Computed values

| Formula | Symmetry | Case | Theory | Remark | Result |
|---|---|---|---|---|---|
| In replacing Si near the interface of an amorphous SiO2 layer on amorphous InGaZnO4 | - | 5.5 Å into the amorphous SiO2 from interface 1, at a site bonded to 4 O | DFT-r2SCAN | one site in one model; the same calculation in HSE06 missed its lab check | defect level (0/-1) above EV of a-InGaZnO4 0.21 eV |
| a-Al2O3 between two TaN(001) contacts (4.8 extra O/nm²) | - | Al atom (bonded to 5 O at 1.90 to 1.97 Å and 1 F at 1.91 Å; bonded to the added F; 4.0 Å into the amorphous Al2O3 from the electrode's outer plane) at F on O's site (2.1 Å into the amorphous Al2O3 from the electrode's outer plane) in a stack | r2SCAN ΔSCF | atoms' shifts narrowly missed their lab check; one small model of the interface; the stack has a lower, rebuilt form; the shift's zero is unsure by a few tenths of an eV; the frozen core made Al's shifts 12% off in test molecules | ΔBE(Al 2p) vs. the defect-free a-Al2O3 average at 3–5.5 Å from the metal 0.72 eV |
| ordered In0.75Al0.25As | P-43m | Al-site Pd, an ordered alloy | r2SCAN+rVV10 | this charge state isn't settled | nearest-neighbour Pd–As distance, charge state +1 2.41 Å; magnitude of the Pd displacement from its lattice site for defect charge +1 0.23 Å; nearest-neighbour Pd–As distance, charge state 0 2.42 Å; magnitude of the Pd displacement from its lattice site for defect charge 0 0.25 Å; nearest-neighbour Pd–As distance, charge state -1 2.44 Å; magnitude of the Pd displacement from its lattice site for defect charge -1 0.16 Å |
| ZnSnO3 in the amorphous state | - | reaction Zn-O + NH3 → Zn-NH2 + H-O of one molecule with one Zn-O bond, at one 2.09 Å bond picked as typical, with the attacked Zn bonded to 4 O, and the leaving O to 2 Sn and 1 Zn at angles of 95° and 140° to the bond | transition-state theory on r2SCAN+rVV10 | not checked against measurements; a learned potential made the glass; other bonds change too; the search is unsure in glasses with a metal; no tunnelling or back reaction | log10 of the rate constant in s⁻¹ from the pre-reaction complex at 400 °C 9.7; log10(r/s⁻¹) for the per-bond rate r at 400 °C and an equilibrium gas pressure of 1 bar -9.7; log10 of the rate constant in s⁻¹ from the pre-reaction complex at 900 °C 11.3; log10(r/s⁻¹) for the per-bond rate r at 900 °C and an equilibrium gas pressure of 1 bar -3.6 |
| intermediate in the aqueous cleavage of the Ge-Si bond of GeH2(OH)-SiH3 (a cluster model of SiGe) by water (helped by H3PO4) | - | 3 further explicit waters, etchant at 1 mol/L, direct path with no adduct; at this point: with the bond broken and a new group on the center | ωB97M-V/SMD//B3LYP-D4 | - | partial charge on the central Ge from IAO population analysis 1.19 e; charge of the departing Si atom in the intrinsic atomic orbital basis -0.17 e |
| clean NiSi(010) (Pnma setting, b the shortest axis) | - | surface Si atom (bonded to 4 Ni and Si, and to Zr of the adsorbate; 0.2 Å above the adsorbate-free surface's top heavy atom) beside intact adsorbed Zr(NEtMe)4, coverage 0.44 per nm² | r2SCAN ΔSCF on r2SCAN+rVV10 geometries | its lab check passed, but had no case like this; the thin slab distorts; the surface is metastable, as it has a lower form; partly dissociated, with a bond stretched by over 18% | binding energy of the Si 2p3/2 photoemission line (zero at the Fermi level, calibrated using one measured line) 98.63 eV; Si 2p3/2 relative binding energy (substrate line set to zero) -0.94 eV; initial-state part of BE(Si 2p3/2) − BE(substrate Si 2p3/2) -0.77 eV; Si 2p3/2 final-state shift vs. the substrate line -0.17 eV |
| gaseous CoCp(C4H6) | - | name: (butadiene)(cyclopentadienyl)cobalt | G0W0@ωB97X-D3(BJ)//ωB97X-D3(BJ) | not checked against measurements | EB of occupied level 1 (numbered from the HOMO, degenerate levels grouped) 7.2 eV; EB of occupied level 2 (numbered from the HOMO, degenerate levels grouped) 7.6 eV; EB of occupied level 3 (numbered from the HOMO, degenerate levels grouped) 8.1 eV; EB of occupied level 4 (numbered from the HOMO, degenerate levels grouped) 8.6 eV; EB of occupied level 5 (numbered from the HOMO, degenerate levels grouped) 8.7 eV; EB of occupied level 6 (numbered from the HOMO, degenerate levels grouped) 9.1 eV |
| F at an O vacancy near the interface of SiO2 with the polar faces of 4H-SiC | - | 3.1 Å into the amorphous SiO2 from interface 1, the Si face, (0001), of 4H-SiC against SiO2 | DFT-HSE06 | one site in one model; this method missed its lab check | Fermi-contact term A_iso for Si-29, atom of highest spin density, q = 0 -1034.3 MHz |
| reaction Hdmap* → dmap* + H* on Al-terminated Ni2Al3(10-11) | - | Hdmap: 1-dimethylamino-2-propanol, dmap: 1-dimethylamino-2-propoxide | RPBE//rev-vdW-DF2 | not checked against measurements | ΔEr (each adsorbed species calculated separately) -1.62 eV |
| Li_i in amorphous HfAl2O5 | - | charge +1, mean over cells | RPA on r2SCAN's orbitals | not checked against measurements; a learned potential made the glass; from 1 of 2 cells | migration-barrier difference from r2SCAN for moving 10 Å out of the lowest-energy site 0.12 eV |
| Al(CH3)2F(ads) → Al(CH3)2(ads) + F(ads) on Al-terminated D023-ZrAl3(110) | - | - | optB88-vdW//rev-vdW-DF2 | the same calculation in rev-vdW-DF2 missed its lab check | ETS − EIS, with the adsorbed reactant as initial state 0.50 eV; Ea,app (from the gas-phase reactant) -1.02 eV |
| fluorinated rutile SnO2(110), with 9.3 F per nm² | - | reaction Sn* + 4 F* + pyridine(g) → Sn vacancy + SnF4(py)(g) (py = pyridine) at a top Sn atom (originally bonded to 5 O and 1 F), 1.29 nm² cell | HSE06-D3(BJ)//r2SCAN+rVV10 | not checked against measurements; sensitive to the slab's thickness | overall reaction energy per removed atom 4.41 eV |
| TiAl3 | I4/mmm | D022 structure, in shear on (001) along [110], other stresses relaxed | RPBE | not checked against measurements; in r2SCAN an instability sets in before the peak | engineering shear strain at peak shear stress 22.7 % |
| HfO2/SiO2/Si0.5Ge0.5(001) (channel strained to Si) | - | Si atom (bonded to 1 F at 1.60 Å, 1 O at 1.65 Å, 1 Si at 2.32 Å and 1 Ge at 2.33 Å; bonded to the added F; 0.8 Å into the Si0.5Ge0.5 from the Si0.5Ge0.5/SiO2 interface at the channel's upper face) at a Si dangling bond (backed by one Ge, one O and one Si) with added F (charge 0; 0.2 Å into the Si0.5Ge0.5 from the Si0.5Ge0.5/SiO2 interface at the channel's upper face) in a stack | PBEsol ΔSCF on HSE06 geometries | atoms' shifts narrowly missed their lab check; one small model of the interface; the alloy is an ordered stand-in; the frozen core made Si's shifts 12% too large in test molecules | Si 2p BE shift (reference: mean line position inside defect-free Si0.5Ge0.5) 1.69 eV; Si 2p binding energy shift due to initial-state effects, relative to the line averaged over the Si0.5Ge0.5 interior before the defect is introduced 0.90 eV; screening contribution to the Si 2p core-level shift, referenced to the average inside the Si0.5Ge0.5 without the defect 0.79 eV |
| amorphous Hf2Si2O5N2 | - | reaction Hf-N + H2 → Hf-H + H-N of one molecule with one Hf-N bond, at one 2.22 Å bond picked as typical, with the attacked Hf bonded to 3 O and 4 N, and the leaving N to 4 Hf at angles of 94°, 112° and 113° to the bond | r2SCAN+rVV10 | a learned potential made the glass; other bonds change too; the attacked bond doesn't fully break; includes a lasting rearrangement of the glass | zero-point vibrational energy (ZPVE) correction to the saddle-point energy relative to the free molecule and the gas-free glass 0.18 eV; ΔE_ZPE for the reaction (starting from the free gas and the empty glass) 0.20 eV |
| amorphous indium gallium zinc oxide with an atomic ratio of In:Ga:Zn = 2:1:3 | - | Zn atom (neighbours O at 1.99, 2.02 and 2.06 Å; H at 1.61 Å; nearest metal Zn at 2.69 Å; 1.61 Å from the defect) at an O vacancy holding one H (charge -1; as H on metal; the missing O was bonded to 2 In and 2 Zn; nearest metals In at 1.4 Å, In at 2.3 Å, Zn at 2.4 Å, Zn at 3.1 Å and Zn at 3.1 Å) | LAK on r2SCAN geometries | such values missed their lab check; a learned potential made the glass; it may ionize in a larger cell; metals trap two of the electrons, and in HSE06 such forms are almost never as stable as charge +1 | QCC C_Q for Zn-67 -20.5 MHz; EFG asymmetry parameter η 0.74 |
| amorphous In-Zn-O with In:Zn = 1:5 | - | O atom (bonded to 1 In and 3 Zn; 3.24 Å from the defect) at interstitial H (charge +1; as a hydroxyl; nearest metals Zn at 2.3 Å, Zn at 2.4 Å, Zn at 2.5 Å, Zn at 2.5 Å and Zn at 2.8 Å) | DFT-r2SCAN | such values missed their lab check; a learned potential made the glass | C_Q(¹⁷O) -2.76 MHz; EFG asymmetry parameter η 0.52 |
| 4H-SiC | P63mc | Be on Si's site next to F on C's site, 4H polytype, charge 0, spin 1/2, on the hexagonal site of Si and the quasi-cubic site of C, about C1 symmetry, nucleus: Si with 4 C at 1.87 to 1.89 Å, 2.92 Å from the atom with the most spin | DFT-HSE06 | this charge is never the stable one; the isotropic part lacks core polarization | eigenvalue of A(²⁹Si) closest to zero -39.9 MHz; middle principal silicon-29 HFC value by magnitude -41.3 MHz; ²⁹Si A-tensor eigenvalue of greatest magnitude -46.9 MHz |
| amorphous Ga-Zn oxide (Ga:Zn = 1:5) | - | O atom (bonded to 4 Zn; 3.31 Å from the defect) at an O vacancy (charge 0; the missing O was bonded to 4 Zn; nearest metals Zn at 1.5 Å, Zn at 1.5 Å, Zn at 1.9 Å, Zn at 2.4 Å and Zn at 3.4 Å) | DFT-r2SCAN | not checked against measurements; a learned potential made the glass; with the core hole its sign may differ | O 1s XPS binding energy shift (initial-state approximation) referenced to the mean of all O sites in the defect-free film 0.10 eV; initial-state chemical shift of the O 1s XPS binding energy from the same atom's defect-free value 0.15 eV |
| AlH3(N(CH3)3) adsorbed on Al/Rh-terminated RhAl(110) precovered with 15.8 Rh per nm² | - | 1.01 nm² cell | RPBE//rev-vdW-DF2 | the same calculation in rev-vdW-DF2 missed its lab check on clean surfaces; an adsorbed state may be short-lived; it may split as it lands | adsorbate binding energy (negative = attractive) -2.58 eV |
| amorphous In-Ga oxide (In:Ga = 1:5) | - | O atom (bonded to 1 In and 2 Ga; 4.00 Å from the defect) at an O vacancy (charge 0; the missing O was bonded to 3 Ga; nearest metals Ga at 1.4 Å, Ga at 1.7 Å, Ga at 2.1 Å, Ga at 3.1 Å and Ga at 3.6 Å) | HSE06 on r2SCAN geometries | such values missed their lab check; a learned potential made the glass | C_Q(¹⁷O) 4.91 MHz |
| Ru2Al3 | I4/mmm | vacancy-mediated migration of Sn, starting from Sn on Ru's site and a vacancy of Ru, whose lowest pair has Sn moved to Al's site | optB86b-vdW on r2SCAN geometries | the same calculation in r2SCAN missed its lab check; an upper bound | extrinsic diffusion activation energy (fixed vacancy concentration) 2.88 eV |
| MoO2Cl2 on m-ZrO2(-111) bearing 2.3 singly coordinated OH, 2.3 bridging OH and 2.3 molecular H2O per nm² | - | coverage 0.75 per nm², intact | ωB97M-V//r2SCAN+rVV10 | not checked against measurements; a bond of the surface opens | electronic adsorption energy ΔE_ads, exothermic negative -2.31 eV |
| hydroxyl-covered wurtzite-type ZnO(0001) with 5.6 bridged OH groups per nm² | - | gain peak (mostly the O-H stretch of weakly hydrogen-bonded OH bonded to three Zn) in the infrared difference spectrum (after less before, reacting groups only, field normal to the surface, 20 cm-1 line width) of the step O-H* + MoO2Cl2 → O-MoO2Cl* + HCl, 1.1 nm² cell | r2SCAN+rVV10 | such values missed their lab check in r2SCAN+rVV10; the slab has an unscreened polarization field; the product may have lower forms | harmonic frequency ω 3785 cm-1 |
| van der Waals heterostructure of monolayer PtSe2 on polar monolayer In2Te3 (α-In2Se3 structure) | - | 2×2 on √3×√3 cells, rotated by 30°, the polar layer strained to fit, the polar layer's dipole away from PtSe2, which lies on its sixfold side | rev-vdW-DF2 | not checked against measurements | electrostatic potential jump across the slab, top minus bottom vacuum -0.958 V |
| amorphous In-Zn-O with In:Zn = 2:1 | - | Zn atom (bonded to 4 O; 3.90 Å from the defect) at an O vacancy holding two H (charge 0; as two H on metals; the missing O was bonded to 4 In; nearest metals In at 1.7 Å, In at 2.4 Å, In at 2.4 Å, In at 2.8 Å and Zn at 3.7 Å) | HSE06 on r2SCAN geometries | such values missed their lab check; a learned potential made the glass; includes a lasting rearrangement of the glass | QCC C_Q for Zn-67 -15.0 MHz |
| Ru | P6_3/mmc | defect pair of aluminum and off-center fluorine, each replacing one ruthenium atom,, 96-site cell, d_pair = 1.83 Å, site-to-site distance 2.71 Å, 3 host neighbors in common, CN(F–Ru) = 4 | DFT-r2SCAN | - | shortest F-Ru interatomic distance 2.32 Å; distance of the fluorine atom from its nominal lattice position 1.07 Å |
| polar orthorhombic (Pca21) Hf0.5Zr0.5O2 with Er on 6.25% of the cation sites and compensating vacancies on 1.56% of the O sites | - | (111) film at +2% biaxial strain, one quasi-random Hf15Zr15Er2O63 cell, lowest unconstrained path found for polarization reversal in 32 formula units | HSE06 on r2SCAN+rVV10 geometries | 4f levels left out | theoretical energy gap (at the transition state) 5.29 eV |
| a-Al2O3 between two TiN(001) contacts (5.2 extra O/nm²) | - | N atom (bonded to 6 Ti at 2.10 to 2.17 Å; 3.0 Å from the defect's centre; 2.1 Å into the electrode from the electrode's outer plane) at O on N's site (4.3 Å into the electrode from the electrode's outer plane) in a stack | PBEsol ΔSCF on r2SCAN geometries | atoms' shifts narrowly missed their lab check; one small model of the interface; the stack has a lower, rebuilt form | ΔBE (N 1s, same atom, with defect minus without) 0.11 eV; initial-state contribution to the N 1s core-level shift relative to the same atom without the defect 0.08 eV; contribution of final-state screening to the nitrogen 1s XPS shift compared with the same atom without the defect 0.03 eV |
| Ni3Si | Pm-3m | I migration by the interstitial mechanism, at rest I takes a site of Si and pushes that atom out | r2SCAN+rVV10 + harmonic transition-state theory on rescaled r2SCAN geometries and vibrations | not checked against measurements; the lowest interstitial has a host atom off its site, which may take a high barrier to reach; the whole cell distorts with the interstitial, so it may depend much on the cell's size; the small cell strains the interstitial, raising its energy; the small cell strains the saddle, raising its energy; one saddle of the network is mostly a move of host atoms, with an assumed prefactor; a lower path may have been missed; most of the impurity would be trapped at vacancies, so a measured diffusivity would be lower; reaching this path from the most stable site may cost more | log10 of the diffusion coefficient in m²/s at 100 °C -36.7; log10 of the diffusion coefficient in m²/s at 400 °C -24.0; log10 of the diffusion coefficient in m²/s at 800 °C -18.1; diffusion Ea (local Arrhenius slope, 400 °C) 2.12 eV; base-10 logarithm of the Arrhenius prefactor for diffusion in m²/s at 400 °C -8.1 |
| α-gallia | - | O-site P, charge +5, P relaxed off the site, like an interstitial beside a vacancy | HSE06 (partly with r2SCAN force constants) + T-matrix | not checked against measurements; the defect's scattering is probably a little low; a charged defect's resonance can depend on the cell's size | lowest frequency of resonant phonon scattering, identified from phase shifts, sharp or broad 2.5 THz |
| amorphous InGaZnO4 of low density (5.53 g/cm³) | - | O atom (bonded to 1 In and 2 Ga; 3.87 Å from the defect) at an O vacancy holding one H (charge -1; as H on metal; the missing O was bonded to 3 In and 1 Zn; nearest metals Zn at 2.1 Å, In at 2.3 Å, In at 2.5 Å, In at 2.5 Å and In at 2.8 Å) | DFT-r2SCAN | such values missed their lab check; a learned potential made the glass; it may ionize in a larger cell; metals trap two of the electrons, and in HSE06 such forms are almost never as stable as charge +1 | C_Q(¹⁷O) 5.51 MHz; EFG asymmetry parameter η 0.28 |